[r²SCAN+rVV10] BaCoGeO (P4/nmm, No. 129): E_f = -1.4 eV per atom
[r2SCAN meta-GGA] ordered Sc₀.₂₅Ga₀.₇₅N (Pmn2₁, No. 31): bulk modulus = 181 GPa
[optB86b-vdW] La₄Ir₂Se (R3̄m, No. 166): interlayer sliding barrier = 4.05 meV/Å², interlayer sliding barrier (at the harder gap if there are two) = 4.05 meV/Å²
[r2SCAN meta-GGA] Cu₃HfTa₃O₁₂ (R3̄, No. 148): rigidity modulus = 70 GPa, Young's modulus of elasticity = 181 GPa